{"compound": "one Cd atom on free-standing single-layer 1T-PtSe2 with one Pt atom removed", "system": "at the highest point of the minimum-energy path through the sheet", "method": "r2SCAN+rVV10", "sheet distortion energy (E_dist) [eV]": 1.26}
{"compound": "MoOCl2I2 + HI → MoOClI3 + HCl (gas-phase protonolysis)", "method": "r2SCAN-D4//ωB97X-D3(BJ)", "remark": "the same calculation in ωB97M-V missed its lab check on activation energies", "activation enthalpy at 298 K relative to the separated reactants on the singlet surface [kJ/mol]": 30.7}
{"compound": "SiO2(10-10) face of α-quartz with a vicinal silanol density of 7.6 per nm²", "system": "reaction O-H* + AlMe3 → O-AlMe2* + CH4 (first ligand exchange), in-plane supercell area 1.31 nm²", "method": "rev-vdW-DF2//r2SCAN+rVV10", "remark": "not checked against measurements", "ΔE_ads before reaction (negative if bound) [eV]": -0.94, "reaction energy with both reactants and products at infinite separation [eV]": -2.61, "energy change from separated reactants to products still adsorbed on the surface [eV]": -2.75, "desorption energy of the volatile product [eV]": 0.14}
{"compound": "a shorted capacitor of tetragonal (P42/nmc) Hf0.5Zr0.5O2 (100) between N-ended TiN(111) electrodes", "system": "8 cation planes thick, ordered alloy, clamped to the polar phase's lattice, pseudocubic indices, fourfold axis in the plane along the polar phase's long axis, rock-salt TiN strained to fit the film, abrupt single-domain model", "method": "RPBE on r2SCAN+rVV10 geometries", "remark": "not checked against measurements; the film didn't stay uniform, so its phase and any polarization are only the starting ones; an electrode reconstructed; an electrode reconstructed in the reference capacitor", "E(capacitor) − E(same capacitor, polar film) [meV per formula unit]": -80}
{"compound": "gaseous AlMe(NH2)2", "system": "name: diamido(methyl)aluminium", "method": "binary-encounter-Bethe (BEB) theory on G0W0 levels//ωB97X-D3(BJ)", "remark": "not checked against measurements", "electron collisional ionisation rate coefficient in a Maxwellian plasma with kT_e = 2 eV [m³/s]": 3.6e-16, "electron collisional ionisation rate coefficient in a Maxwellian plasma with kT_e = 3 eV [m³/s]": 2.8e-15, "electron collisional ionisation rate coefficient in a Maxwellian plasma with kT_e = 5 eV [m³/s]": 1.7e-14, "electron collisional ionisation rate coefficient in a Maxwellian plasma with kT_e = 10 eV [m³/s]": 8.7e-14}
{"compound": "gaseous CH2CCHNCH2", "system": "partial pressure 10 Pa in 100 Pa of N2", "method": "unimolecular rate theory on r2SCAN-D4//PBE0-D3(BJ)", "remark": "the same calculation in ωB97M-V missed its lab check on main-group rates; faster routes may be missing", "log10 of an upper bound on the total one-step unimolecular decomposition rate in s⁻¹ at 100 °C": -15.9, "log10 of an upper bound on the total one-step unimolecular decomposition rate in s⁻¹ at 200 °C": -9.0, "log10 of an upper bound on the total one-step unimolecular decomposition rate in s⁻¹ at 300 °C": -4.7, "log10 of an upper bound on the total one-step unimolecular decomposition rate in s⁻¹ at 400 °C": -1.8, "T(k_tot,upper = 0.01 s⁻¹) for one-step unimolecular decomposition [°C]": 390}
{"compound": "monoclinic ZrO2, space group P21/c, doped with beryllium (3.12% of cation sites) and containing 1.56% compensating oxygen vacancies", "system": "epitaxially strained to the (001) plane of the polar phase at 0% biaxial strain, in its own lowest-energy orientation, single Zr31BeO63 SQS", "method": "r2SCAN+rVV10", "remark": "not checked against measurements", "energy difference from the polar Pca2_1 film, E − E_film(Pca2_1) [meV per formula unit]": -38.8}
{"compound": "monoclinic ZrO2", "system": "Al_Zr, C1-symmetric defect with net charge -1", "method": "RPBE at r2SCAN's lattice", "average Al–O bond length over 2 bonds to the defect Al [Å]": 1.912}
{"compound": "carbon interstitial (C_i) in the vicinity of the Si(001)–SiO2 interface (structural model 2)", "system": "1.3 Å into Si from interface 1, 3 Si bonds at q = +1, 3 Si bonds at q = -2", "method": "TASK", "remark": "one site in one model; shallow levels aren't counted", "stable charge state throughout the Si band gap [e]": 0.00}
{"compound": "amorphous In-Ga-Zn oxide (In:Ga:Zn = 1:4:1)", "system": "Ga atom (neighbours O at 1.82, 1.82, 1.89 and 1.93 Å; nearest metal Ga at 2.99 Å; 2.37 Å from the defect) at interstitial H (charge +1; as a hydroxyl; nearest metals Ga at 2.3 Å, Ga at 2.4 Å, Ga at 2.7 Å, Ga at 3.0 Å and Ga at 3.0 Å)", "method": "r2SCAN ΔSCF", "remark": "not checked against measurements; a learned potential made the glass; without the cell's charged background, about 0.2 eV higher per unit of positive charge", "Ga 2p core-level shift (CLS) from the mean Ga binding energy in the pristine film [eV]": 0.39}
{"compound": "one Re atom on a free-standing trigonal-prismatic (1H) MoSe2 monolayer missing one Se atom from its upper face", "method": "HSE06+rVV10 on r2SCAN+rVV10 geometries", "remark": "the same calculation in r2SCAN+rVV10 missed its lab check", "E_bind at the most favourable binding site, free-atom reference, positive when bound [eV]": 4.90, "energy at the most stable site relative to an adatom on the pristine sheet [eV]": -3.88}
{"compound": "Cu self-diffusion along the coincidence interface of Cu(111) with Ti-terminated TiN(111)", "system": "coincidence-site match of 4:3 surface cells, θ = 30°, TiN strain -2.4%, -2.4%", "method": "r²SCAN", "remark": "this method missed its lab check; an idealized interface", "energy barrier for copper-vacancy migration parallel to [-101] [eV]": 0.40, "energy barrier for copper-vacancy migration parallel to [1-21] [eV]": 0.40, "Cu self-interstitial migration energy along [-101] [eV]": 0.05, "Cu self-interstitial migration energy along [1-21] [eV]": 0.05}
{"compound": "a single H adatom on bare NiSi(010), in the setting Pnma, whose b is the shortest axis", "method": "rev-vdW-DF2", "remark": "the same calculation in r2SCAN+rVV10 missed its lab check on barriers; probably depends on the cell's size; the thin slab distorts; the surface is metastable, as it has a lower form", "adatom migration barrier for hopping in the most favorable direction [eV]": 0.650, "ΔE_hop, second easiest direction [eV]": 0.673}
{"compound": "interstitial H atom near the interface of HfO2 with GaN(0001)", "system": "in a-HfO2, 1.3 Å from interface 1 with the Ga face (0001) of GaN, relaxed with 1 O bond(s) at charge +1 and 2 Hf bond(s) at charge -1", "method": "TASK", "remark": "one site in one model; includes a wider rearrangement of the stack; the H stays a proton, with its electrons on the stack's own atoms; not converged with the cell's size; the same calculation in HSE06 missed its lab check", "spacing of the (q/q−1) and (q+1/q) charge transition levels, U_eff = ε(q/q−1) − ε(q+1/q), at q = 0 [eV]": -2.69}
{"compound": "Re", "space_group": "P63/mmc, No. 194", "system": "substrate-free layer, 0.67 nm thick, parallel to the (0001) plane, 3-monolayer film, J ∥ [1-100], 300 K", "method": "PBEsol on rescaled r2SCAN geometries", "remark": "not checked against measurements", "width-normalised Sharvin conductance GSh/W [G₀/nm]": 16.1, "ballistic Landauer conductance per cross-sectional area G/A [×10¹⁵ S/m²]": 1.87, "area-normalized ballistic conductance relative to bulk": 1.62, "conductivity ratio σ/σ_bulk assuming equal, constant relaxation times": 1.64}
{"compound": "amorphous Sc2O3 with one added Co atom", "system": "charge state 0, averaged over the lowest-energy site in each cell", "method": "PBEsol on r2SCAN geometries", "remark": "not checked against measurements; a learned potential made the glass", "E_sol vs. bulk Co [eV]": 2.19, "solution energy relative to a free Co atom [eV]": -3.63}
{"compound": "HfO2", "space_group": "Pca21, No. 29", "system": "Sc_Hf–Si_Hf center, C1-symmetric defect with net charge -2", "method": "HSE06 at r2SCAN's lattice", "average Si–O bond length over 3 bonds to the defect Si [Å]": 1.681}
{"compound": "amorphous ternary oxide containing indium and gallium in a mole ratio of 1 to 5", "system": "Ga atom (with a share of the trapped electrons; neighbours O at 1.89, 1.95 and 1.97 Å; nearest metal Ga at 2.52 Å; 1.97 Å from the defect) at an O vacancy holding one H (charge -1; as H on metal; the missing O was bonded to 1 In and 2 Ga; nearest metals Ga at 1.3 Å, Ga at 2.0 Å, In at 2.2 Å, Ga at 3.5 Å and Ga at 3.6 Å)", "method": "LAK ΔSCF on r2SCAN geometries", "remark": "not checked against measurements; a learned potential made the glass; metals trap two of the electrons, and in HSE06 such forms are almost never as stable as charge +1; without the cell's charged background, about 0.2 eV higher per unit of positive charge", "Ga 2p core-level shift (CLS) from the mean Ga binding energy in the pristine film [eV]": -1.20}
{"compound": "N_O defect in a-Ga-Zn-O (Ga/Zn = 2/1)", "system": "nearest neighbors of the original O atom: Ga (1.94 Å), Zn (1.97 Å), Zn (1.98 Å), Ga (2.13 Å)", "method": "HISS", "remark": "a learned potential made the glass; not checked against measurements, and a related check on crystals missed; one site in one model; includes a lasting rearrangement of the glass", "Ec − ε(+/-) [eV]": 2.13, "ε(+/-) − Ev [eV]": 1.88}
{"compound": "hydroxylated (1-102)-oriented α-Al2O3 slab with 4.1 singly coordinated and 4.1 bridging OH groups per nm²", "system": "O atom (bonded to C, and to Al of the surface) of intact adsorbed acetylacetone (enol), adsorption density 0.82 nm⁻²", "method": "r2SCAN ΔSCF on r2SCAN+rVV10 geometries", "remark": "at best metastable, as a reacted form is lower", "O 1s binding energy (referenced to the vacuum level of the adsorbate-free surface, calibrated to one measured line) [eV]": 537.26, "O 1s core-level shift with respect to the substrate line [eV]": 1.44, "initial-state component of the O 1s binding energy shift with respect to the substrate line [eV]": 1.43, "final-state contribution to the O 1s core-level shift relative to the substrate peak [eV]": 0.01}
{"compound": "TiN(111), with a full layer of O in the places of the next N, and H on one O in three", "system": "C atom (in C2H6In; bonded to 3 H and In; one of 2 alike) of the adsorbed product of the step O-H* + InMe3 → O-InMe2* + CH4, coverage 1.08 per nm²", "method": "r2SCAN on r2SCAN+rVV10 geometries", "remark": "an idealized termination; the product may have lower forms", "ground-state q_Bader(C) [e]": -0.39}
{"compound": "Si(100)-(2×1), with one F on each dimer atom", "system": "surface Si atom (bonded to F and 2 Si, and to C of the adsorbate; 1.4 Å below the adsorbate-free surface's top heavy atom; one of 2 alike) beside reacted C2H4 (inserted into a surface Si-Si bond), coverage 0.85 per nm²", "method": "PBEsol ΔSCF on r2SCAN+rVV10 geometries", "remark": "other products may be lower", "Si 2p3/2 binding energy (referenced to the vacuum level of the adsorbate-free surface, calibrated to one measured line) [eV]": 106.80, "Si 2p3/2 core-level shift with respect to the substrate line [eV]": 1.16}
{"compound": "amorphous HfSiO4 with one added Ag atom", "system": "charge state 0, averaged over the lowest-energy site in each cell", "method": "r²SCAN", "remark": "a learned potential made the glass; an electronic state is unsure", "q_Bader(Ag) [e]": 0.31, "net spin moment [Bohr magnetons]": 1}
{"compound": "ZrSi2", "space_group": "Cmcm, No. 63", "system": "vacancy-assisted Ir migration, Si-site substitution with a V_Si partner, c < a < b setting, rich conditions bounded by elemental references or zero vacancy formation energy, other phases neglected", "method": "RPBE on r2SCAN geometries", "remark": "the same calculation in r2SCAN missed its lab check; diffusion in real samples may be far faster", "diffusion activation energy at the equilibrium vacancy concentration under Zr-rich conditions [eV]": 1.64, "diffusion activation energy at the equilibrium vacancy concentration under Si-rich conditions [eV]": 2.47}
{"compound": "2 H added to a regular C-C bond near the interface of SiO2 on polar-face 4H-SiC (model 4)", "system": "1.1 Å deep in 4H-SiC, interface 1, Si-face (0001) 4H-SiC/SiO2", "method": "r²SCAN", "remark": "one site in one model; the passivant doesn't stay bonded at the defect; its depth differs with its charge; not checked against measurements", "binding energy (positive if bound) relative to 2 separate atoms of interstitial H 7.2 Å into the 4H-SiC (Fermi level at the VBM of 4H-SiC) [eV]": 2.30}
{"compound": "ZrO2:Sr (Pca2₁, 6.25% cation-site substitution, 3.12% of O sites vacant for charge balance)", "system": "(111) film, 0% biaxial strain, Zr30Sr2O62 SQS cell, homogeneous polarization switching via the tetragonal phase", "method": "HSE06 on r2SCAN+rVV10 geometries", "remark": "not checked against measurements; the tetragonal structure is distorted; the reversed state isn't stable", "barrier for reaching the tetragonal structure [meV per formula unit]": 24.7}
{"compound": "VN(100), bare before modification, with each of 6.0 N per nm² replaced by 3 Cl", "system": "reaction N(surface) + 3 HCl(g) → 3 Cl(surface) + NH3(g), 0.67 nm² slab cell", "method": "RPBE//r2SCAN+rVV10", "remark": "not checked against measurements; a rebuilt layer, which a real surface needn't reach; its electronic state is in doubt", "cumulative average reaction energy up to this coverage, starting from zero [eV]": -0.69, "coverage-averaged reaction energy, 3.0 nm⁻² → this coverage [eV]": 0.06}
{"compound": "amorphous Ga-Zn oxide (Ga:Zn = 5:1)", "system": "O atom (bonded to 3 Ga; 2.81 Å from the defect) at interstitial H (charge -1; as a hydroxyl; nearest metals Ga at 2.3 Å, Ga at 2.6 Å, Ga at 2.7 Å, Zn at 3.0 Å and Ga at 3.2 Å)", "method": "r²SCAN", "remark": "such values missed their lab check; a learned potential made the glass; metals trap two of the electrons; includes a lasting rearrangement of the glass", "nuclear quadrupole coupling constant C_Q of ¹⁷O [MHz]": 6.02, "asymmetry parameter of the nuclear quadrupole interaction": 0.18}
{"compound": "Rh", "space_group": "Fm-3m, No. 225", "system": "decohesion at a (111) layer of sulfur atoms substituting for rhodium, 1 S per 4 primitive in-plane unit cells (planar density 4.0 × 10¹⁴ cm⁻²), electrically neutral cell, fracture plane between layers initially 2.19 Å apart", "method": "RPBE on rescaled r2SCAN geometries", "remark": "not checked against measurements; may be of another magnetic state", "change in work of separation per S solute atom vs. the undoped crystal, without surface relaxation [eV]": -1.48, "peak cohesive stress in unrelaxed cleavage, approximated by the stress at r2SCAN's peak-stress opening [GPa]": 22.8, "estimated change in peak cohesive stress (σ_max − σ_max,pure)/σ_max,pure at the r2SCAN peak-traction opening [%]": -23.6}
{"compound": "amorphous ternary oxide containing indium and zinc in a mole ratio of 1 to 2", "system": "Zn atom (neighbours O at 1.92, 1.94, 1.98 and 2.00 Å; nearest metal Zn at 2.88 Å; 2.71 Å from the defect) at interstitial H (charge +1; as a hydroxyl; nearest metals Zn at 2.3 Å, Zn at 2.5 Å, Zn at 2.5 Å, In at 2.6 Å and Zn at 2.7 Å)", "method": "LAK ΔSCF on r2SCAN geometries", "remark": "not checked against measurements; a learned potential made the glass; without the cell's charged background, about 0.2 eV higher per unit of positive charge", "Zn 2p core-level shift (CLS) from the mean Zn binding energy in the pristine film [eV]": 0.06}
{"compound": "hexagonal BN", "system": "B_N–Mg_B center, at the measured lattice, charge 0, spin 1/2, about C1 symmetry, nucleus: N with 3 B at 1.45 to 1.47 Å, 2.52 Å from the atom with the most spin", "method": "DD-PBE0 on HSE06 geometries", "remark": "the sign means little, as η is near 1", "CQ(¹⁴N) [MHz]": 0.29}
{"compound": "Mo", "space_group": "Im-3m, No. 229", "system": "F-S pair, with F off-centre on a vacant Mo site and S on the Mo site,, cell with 108 lattice sites, actual separation 2.67 Å, nominal site separation 2.73 Å, no bridging host atom, F 4-fold coordinated to Mo", "method": "r²SCAN", "closest S-Mo contact [Å]": 2.43, "off-centre shift of sulfur relative to its lattice site [Å]": 0.36}